Computed values

[PBEsol on HSE06 geometries] diamond-cubic germanium (Fd-3m), substitutional Ag, at the measured lattice, charge -2, spin 1/2, about Cs symmetry, nucleus: Ge with 4 Ge at 2.45 to 2.46 Å, 4.01 Å from the atom with the most spin, mean of 2 alike (remark: probably depends on the cell's size; sensitive to the k-mesh; the isotropic part lacks core polarization): a_iso(⁷³Ge) = -8.89 MHz, ⁷³Ge anisotropic hf coupling A_aniso (A∥ = A_iso + 2A_aniso) = -1.75 MHz